DFT results

Formula; Space group; Functional; Heat of formation [eV/atom]
ordered Hf0.5Ti0.5NbN2; #25; r2SCAN meta-GGA; -1.60